First-principles data

We ran unimolecular rate theory on PBE0-D3(BJ) on gaseous RhH(PF3)4 (10 Pa in 100 Pa N$_2$) (remark: the same calculation in ωB97M-V missed its lab check on main-group rates) and found that its log10 of an upper bound on the total one-step unimolecular decomposition rate in s⁻¹ (100 °C) is 1.1, its log10 of an upper bound on the total one-step unimolecular decomposition rate in s⁻¹ (200 °C) is 5.0 and its temperature at which an upper bound on the total one-step unimolecular decomposition rate reaches 0.01 s⁻¹ is 50 °C. We ran unimolecular rate theory on ωB97M-V//PBE0-D3(BJ) on gaseous BH2N(C(CH3)(NCH(CH3)2))(CH(CH3)2) (10 Pa in 100 Pa N$_2$) (remark: this method missed its lab check on main-group rates; faster routes may be missing) and found that its log10 of an upper bound on the total one-step unimolecular decomposition rate in s⁻¹ (300 °C) is -2.7 and its log10 of an upper bound on the total one-step unimolecular decomposition rate in s⁻¹ (400 °C) is 0.5.